First-principles data

compound	symmetry	system	method	remark	result
ordered Hf0.875Zr0.125O2	P-1, no. 2	Hf vacancy, lattice site 2i, frac. coords [0.33, 0.09, 0.97]	r2SCAN with HSE06 band edges	-	free-to-bound emission linewidth at room temperature (electron capture in charge state -3) 0.76 eV
Cs3YP2O8	P2_1, no. 4	N dopant on an O site, 2a site at (0.48, 0.8, 0.21)	r2SCAN with HSE06 band edges	-	free-to-bound emission linewidth at room temperature (electron capture in charge state 0) 0.77 eV
AgLaSrSe2S	Cmcm, no. 63	F dopant on a Se site	r2SCAN+rVV10 with HSE06 band edges	further charges may be stable	emission bandwidth at room temperature for hole capture by a center of charge -1 0.43 eV
In5Bi3S12	C2/m, no. 12	native In interstitial	r2SCAN with HSE06 band edges	further charges may be stable	emission bandwidth at room temperature for hole capture by a center of charge +1 0.38 eV